First-principles data

Q: What does r2SCAN+rVV10 give for a T-phase (P4mm) PbZr0.5Ti0.5O3 (001) layer between two grounded Ag (001) contacts (16 cation planes thick, ending in (Zr,Ti)O2 below and PbO above, ordered alloy, fcc Ag strained to fit the film, single domain, polarized toward the top interface, planes counted from the interface that the polarization points away from) (remark: not checked against measurements)?
A: The mean Bader charge per cation in cation plane 7 is 2.46 e, the mean Bader charge per cation in cation plane 8 is 1.40 e, the mean Bader charge per cation in cation plane 9 is 2.46 e, the mean Bader charge per cation in cation plane 10 is 1.40 e, the mean Bader charge per cation in cation plane 11 is 2.46 e and the mean Bader charge per cation in cation plane 12 is 1.40 e.

Task: estimate the r2SCAN on r2SCAN+rVV10 geometries result for a free-standing (100) film of 6 cation layers cut from polar orthorhombic (Pca21) ZrO2 (polar axis c, 1×2 cell, bare, doped with 2 Sm for Zr and 1 O vacancy per 51 Å² cell, dopants in the second cation layer) (remark: the same calculation in r2SCAN+rVV10 missed its lab check; the doped film is only metastable with the dopants in the middle; includes a rearrangement of a face with the dopants in the middle).
Answer: dopant segregation energy referenced to the mid-film site, negative when segregation is favored -0.142 eV per Sm

Q: What does DFT (PBEsol) give for the band of the Si-O stretch of O bonded to Hf and Si (mixed with the Hf-O stretch of O bonded to Hf and Si; one mode per cell) at the reacting site after the step O-Hf(NEtMe)(OH)2* + H2O → O-Hf(OH)3* + HNEtMe (earlier: Hf(NEtMe)4 binds at O-H and loses NEtMe as HNEtMe, then H2O replaces the grafted group's NEtMe with OH, releasing HNEtMe (twice)) on hydroxylated α-cristobalite SiO2(101) (single silanols, 4.9 OH/nm²) (lateral cell size 1.6 nm²) (remark: the product may have lower forms)?
A: The average interatomic distance in the bonds that stretch is 1.619 Å.

Task: estimate the r2SCAN on HSE06 geometries result for carbon at the oxygen position adjacent to titanium at the hafnium position (CO–TiHf) in monoclinic HfO2 (charge -1, spin 1/2, on the O site with 4 Hf at a mean 2.20 Å, about C1 symmetry, nucleus: Ti with 6 O at 1.93 to 2.36 Å and 1 C at 1.98 Å, part of the defect, 1.98 Å from the atom with the most spin) (remark: this charge is never the stable one).
Answer: integrated spin magnetization in the atom's Voronoi volume -0.023 electrons

Q: What does HSE06 on r2SCAN geometries give for an O atom (bonded to 4 Zn at 1.93 to 2.06 Å) in amorphous phase of In-Ga-Zn-O with 2:1:3 cation stoichiometry (no defects, quench #5) (remark: such values missed their lab check; a learned potential made the glass)?
A: The ¹⁷O quadrupole coupling C_Q (eQV_zz/h) is 1.69 MHz.

Q: What does r2SCAN+rVV10 give for a C atom (in C5H7O2; bonded to O and 2 C; one of 2 alike) of reacted acetylacetone (enol) (split into C5H7O2 (on Si) and H (on Si)) on clean Si(111)-(2×2) adatom–rest-atom surface (coverage 0.65 × 10¹⁴ cm⁻²) (remark: the real surface's full reconstruction is left out; other products may be lower)?
A: The interatomic distance between bonded C and O atoms is 1.31 Å, the C-C bond length (min) is 1.40 Å, the largest bonded C–C distance is 1.47 Å and the height above the topmost non-hydrogen atom of the adsorbate-free surface is 2.3 Å.

Task: estimate the rev-vdW-DF2 result for the reaction CH3OH* → CH3O* + H* on Ru(0001) precovered with 1.3 (Cp) per nm² (1.59 nm² cell) (remark: this method missed its lab check on clean surfaces' barriers; any barrier to entering the layer is left out).
Answer: transition-state level on the energy profile, with the gas-phase reactant as zero -0.06 eV

Task: estimate the r2SCAN meta-GGA result for interstitial iodine (I_i) in tetragonal Al3Ti (space group No. 139) (most stable configuration, I on the site of a displaced Al atom, 4 Ti and 8 Al neighboring I, host Al left off lattice positions, relative to I2 gas) (remark: not checked against measurements; the lowest interstitial has a host atom off its site, which may take a high barrier to reach; a lower, broken-up form of the interstitial isn't counted).
Answer: solution energy without ZPE correction 5.14 eV and heat of solution with zero-point correction 5.16 eV

Q: What does r2SCAN+rVV10 give for a single Mn adatom on TiN(111) with 1 ML of O occupying the sites of the next N layer (remark: an idealized termination)?
A: The minimum adatom–O distance at the TS of the lowest-barrier hop is 2.06 Å, the hTS of the easiest hop (zero at the clean surface's outermost atom) is 1.59 Å, the Bader charge at the saddle point for the most favorable hop is 1.02 e and the abs(μ_spin) on the adatom (Hirshfeld, easiest-hop saddle) is 5.34 Bohr magnetons.

Task: estimate the PBE0-D3(BJ)/SMD//B3LYP-D4 result for the attack of the F⁻ ion on Si(SiH3)3–Br (a cluster mimicking halogen-etched silicon) with Si–Br bond cleavage under aqueous conditions (explicit solvation by 4 further H2O, 1 mol dm⁻³ etchant, by an associative mechanism) (remark: this method missed its lab check; rough, as its top isn't a saddle).
Answer: free energy of activation ΔG_act (25 °C, max. rise from reactants or any prior minimum) 31.9 kJ mol⁻¹ and decadic logarithm of the Eyring–Polanyi rate per bond in s⁻¹ at 25 °C with etchant at 1 mol dm⁻³ 7.2

Q: What does LAK on r2SCAN geometries give for an O atom (bonded to 2 Ga and 1 Zn; 3.84 Å from the defect) at interstitial H (charge -1; as H on metal; nearest metals Zn at 1.7 Å, Zn at 1.8 Å, Ga at 3.0 Å, Ga at 3.1 Å and Ga at 3.1 Å) in amorphous ternary oxide containing gallium and zinc in a mole ratio of 1 to 1 (remark: such values missed their lab check; a learned potential made the glass; usually not the lowest form at this charge)?
A: The ¹⁷O quadrupole coupling C_Q (eQV_zz/h) is 4.61 MHz.

Q: What does LAK on r2SCAN geometries give for an O atom (bonded to 4 In; to 5 In without the defect; 2.55 Å from the defect) at an O vacancy (charge +2; the missing O was bonded to 3 In and 1 Ga; nearest metals In at 2.1 Å, Ga at 2.4 Å, In at 2.5 Å, In at 2.7 Å and Ga at 3.3 Å) in amorphous ternary oxide containing indium and gallium in a mole ratio of 3 to 1 (remark: such values missed their lab check; a learned potential made the glass)?
A: The ¹⁷O quadrupole coupling C_Q (eQV_zz/h) is -2.41 MHz.

Task: estimate the harmonic transition-state theory on r2SCAN+rVV10//rev-vdW-DF2 result for elimination of one (CH3)3CN ligand from surface-bound Mo((CH3)3CN)2(N(CH3)2)2, leaving Mo((CH3)3CN)(N(CH3)2)2* and (CH3)3CN* on Mo(321) with a 16.2 B/nm² precoverage (simulation cell of 1.67 nm² in the surface plane) (remark: the same calculation in rev-vdW-DF2 missed its lab check on clean surfaces' barriers; an adsorbed state may be short-lived; the barrier may be far too high, as the path may not begin at the reactant's lowest pose; the surface itself rearranges; only an estimate, as no saddle converged; may be too fast, as any rise to the separated fragments isn't counted).
Answer: log10 of the rate constant of the forward reaction in s⁻¹ at 200 °C 2.9, log10 of the rate constant of the forward reaction in s⁻¹ at 300 °C 4.6 and log10 of the rate constant of the forward reaction in s⁻¹ at 400 °C 5.7

Q: What does r2SCAN-D4//ωB97X-D3(BJ) give for the reactant adduct in the vapor-phase protolysis step Ta(CH3)3Cl2 + CH3CH2OH → Ta(CH3CH2O)(CH3)2Cl2 + CH4 (multiplicity = 1) (remark: not checked against measurements)?
A: The relative enthalpy ΔH at 298 K (isolated reactants taken as zero) is -31.4 kJ mol⁻¹.

Task: estimate the r2SCAN+rVV10 result for Hf0.5Zr0.5O2:Sc,P (9.38 and 9.38 cat%, respectively) in the monoclinic P21/c phase (fully relaxed, single Hf13Zr13Sc3P3O64 SQS) (remark: not checked against measurements).
Answer: calculated band gap Eg (counting any defect levels) 4.01 eV

Task: estimate the optB88-vdW//rev-vdW-DF2 result for atomic H adsorbed on Al/Co-terminated CoAl(110) precovered with 7.7 Cl per nm² (0.91 nm² cell) (remark: the same calculation in rev-vdW-DF2 missed its lab check on clean surfaces).
Answer: E_f [reference species: H2(g)] -0.45 eV and ΔE_ads relative to the clean surface (positive = weaker adsorption) 0.22 eV

Task: estimate the r2SCAN+rVV10 on rescaled r2SCAN geometries result for S trapped at a vacancy of Ti in Ti2N (space group P42/mnm) (remark: not checked against measurements; the lowest interstitial has a host atom off its site, which may take a high barrier to reach; in the undisturbed crystal it would dissolve less, bind to vacancies more strongly and perhaps move faster).
Answer: common logarithm of the vacancy content per matrix atom that puts half of the S in S–vacancy complexes at 100 °C -19.7, common logarithm of the vacancy content per matrix atom that puts half of the S in S–vacancy complexes at 400 °C -11.0 and common logarithm of the vacancy content per matrix atom that puts half of the S in S–vacancy complexes at 800 °C -7.0

Q: What does r2SCAN with HSE06 band edges give for lithium at the tantalum position (LiTa) in anosovite-type N5Ta3 (Wyckoff 4c, CN = 6 (N), d_avg = 2.08 Å) (remark: a charge may not be stable; a further charge may be stable)?
A: The minimum stable charge q_min is -4 e.

Task: estimate the r2SCAN+rVV10 result for a Hf adatom on bare NiAl(110) (remark: this method missed its lab check on metal adatoms).
Answer: adsorption energy relative to the free atom (negative = bound) -5.105 eV

Q: What does r2SCAN meta-GGA give for H diffusion along the coincidence interface of Ir(111) with TiN(001) (coincidence-site match of 16:11 surface cells, θ = 4.3°, TiN strain 3.6%, 0.3%) (remark: this method missed its lab check; an idealized interface)?
A: The H interstitial migration barrier along [-101] is 0.32 eV and the H interstitial migration barrier along [1-21] is 0.32 eV.

Q: What does LAK on r2SCAN geometries give for a Ga atom (bonded to 4 O; 2.33 Å from the defect) at interstitial H (charge +1; as a hydroxyl; nearest metals Ga at 2.3 Å, Zn at 2.5 Å, Ga at 2.7 Å, In at 2.7 Å and Ga at 3.0 Å) in amorphous phase of In-Ga-Zn-O with 3:2:1 cation stoichiometry (remark: such values missed their lab check; a learned potential made the glass)?
A: The ⁷¹Ga quadrupolar coupling constant C_Q is -16.3 MHz.

Task: estimate the rev-vdW-DF2 result for SiH3CH3(ads) on NiSi2(111) (Si-term., 5.2 CH2CHCH2/nm² preadsorbed) (simulation cell of 1.15 nm² in the surface plane) (remark: the surface itself rearranges; the layer has a lower arrangement that the search missed; the search may have missed a lower arrangement of the layer).
Answer: net QTAIM charge on the adsorbate 0.00 e, Δφ on adsorption -0.01 eV and highest harmonic wavenumber of the adsorbate 3024 cm⁻¹

Q: What does HSE06 ΔSCF on r2SCAN geometries give for Te on O's site in monoclinic ZrO2 (space group P21/c) (charge +2, on the O site with 3 Zr at 2.05 to 2.16 Å, atom: Zr with 6 O at 2.03 to 2.29 Å and 1 Te at 2.63 Å, 2.5 Å from the defect) (remark: such values missed their lab check, which had only other elements; less sure, as charge may have moved towards the hole)?
A: The Zr 3d binding energy shift with respect to the pristine bulk is -0.26 eV.

Q: What does rev-vdW-DF2 give for the reaction Zr(C2H4)Cp2Cl* → ZrCp2Cl* + C2H4* on Al-terminated D023-ZrAl3(110) (remark: this method missed its lab check; a lower path, on which other bonds change too, may exist; the barrier may be far too high, as the path may not begin at the reactant's lowest pose)?
A: The forward activation barrier from the adsorbed reactant is 0.61 eV.

Task: estimate the r2SCAN meta-GGA result for sulfur at the nitrogen position adjacent to a vacancy on the aluminum sublattice (SN–VAl) in 2H-AlN (most favourable atomic arrangement for each defect charge) (remark: not checked against measurements).
Answer: relaxation volume in charge state 0 10.7 Å^3, dE_f/dε for biaxial strain in the (001) plane, tension positive, q = 0 -157 meV/%, rate of change of the formation energy with uniaxial-stress tensile strain along [100], q = 0, lowest value over orientations -79 meV/% and maximum ∂E_form/∂ε over orientations, uniaxial tension along [100] with lateral relaxation, charge state 0 -44 meV/%

Task: estimate the LC-ωPBE-D3(BJ)/SMD//B3LYP-D4 result for cleavage of the SiF2-Si back bond (the Si-Si bond) by aqueous F⁻ and NH4⁺ on an edge of a ten-atom Si cluster capped with H, representing a Si(100) face (associative mechanism, 3 additional explicit waters, preformed etchant complex at 1 mol/L) (remark: this method missed its lab check).
Answer: free energy of activation ΔG_act (25 °C, max. rise from reactants or any prior minimum) 71.9 kJ mol⁻¹ and common logarithm of the transition-state theory (TST) rate per bond per second with 1 molar pre-associated etchant at 25 °C 0.2

Q: What does DD-RSH-CAM give for cerium at the hafnium position (CeHf) in HfO4Zr (space group No. 2) (ordered alloy) (remark: not checked against measurements)?
A: The zero-phonon energy for hole capture at a centre of charge -1 is 4.39 eV, the Franck–Condon relaxation energy on hole trapping by the -1 charge state is 1.14 eV, the mean energy of the phonons coupled to hole capture by a centre of charge -1 is 79 meV, the HR factor S, lower limit (h⁺ capture, charge state -1) is 14.5, the crossing-point barrier for nonradiative multiphonon hole capture by the center in charge state -1 is 2.31 eV and the luminescence band maximum for radiative capture of a hole by the defect with charge -1 is 3.25 eV.

Task: estimate the r2SCAN+rVV10 result for an Al atom (in CH3Al; bonded to C, and to 3 Cu of the surface) of the adsorbed product of the step AlMe2* → AlMe* + Me* (earlier: AlMe3 monomer dissociates at its bond to Me) on pristine copper (111) substrate (coverage 1.14 × 10¹⁴ cm⁻²) (remark: the product may have lower forms).
Answer: interatomic distance between bonded Al and C atoms 1.95 Å, distance from Al to the nearest surface Cu atom 2.37 Å, longest Al–Cu bond length to the surface 2.42 Å and height above the topmost non-hydrogen atom of the adsorbate-free surface 1.9 Å

Task: estimate the HSE06 on r2SCAN geometries result for a Ga atom (bonded to 5 O at 1.91 to 2.00 Å) in amorphous phase of In-Ga-Zn-O with 1:2:1 cation stoichiometry (no defects, quench #8) (remark: such values missed their lab check; a learned potential made the glass).
Answer: ⁷¹Ga quadrupolar coupling constant C_Q 23.2 MHz

Task: estimate the r2SCAN+rVV10 result for the reaction O-Zr(NEtMe)3* + H2O → O-Zr(NEtMe)2(OH)* + HNEtMe (co-reactant's ligand exchange; following O-H* + Zr(NEtMe)4 → O-Zr(NEtMe)3* + HNEtMe; the grafted Zr is bonded to one O and one OH of the surface) on amorphous Ta2O5 with 4.7 OH per nm² (1.27 nm² cell) (remark: not checked against measurements; one patch of a glass that a learned potential made).
Answer: binding energy before reaction (negative if bound) -0.84 eV and reaction energy from separated reactants to separated products, best site found -0.76 eV

Task: estimate the r2SCAN+rVV10 result for a surface Ga atom (bonded to 3 O, and to N of the adsorbate; 0.1 Å above the adsorbate-free surface's top heavy atom) beside reacted SiH(NMe2)3 (split into C4H12N2Si (on Ga and O), H (on Ga) and C2H6N (on Ga)) on β-Ga2O3 (010) surface without adsorbates (coverage 0.73 × 10¹⁴ cm⁻²) (remark: the surface is metastable, as it has a lower form; other products may be lower).
Answer: shortest Ga–O bond length 1.80 Å, d_max(Ga–O) 1.90 Å and bond length between surface Ga and adsorbate N 1.89 Å

Q: What does r2SCAN meta-GGA give for wurtzite AlN with O on 6.25% of the anion sites and compensating vacancies on 2.08% of the cation sites ((0001) film at +3% biaxial strain, Al47N45O3 cell, uniform polarization reversal through the layered hexagonal structure) (remark: not checked against measurements)?
A: The switching barrier Eb is 202.6 meV per formula unit and the E_reversed − E_initial (dopants fixed in place) is 0.0 meV per formula unit.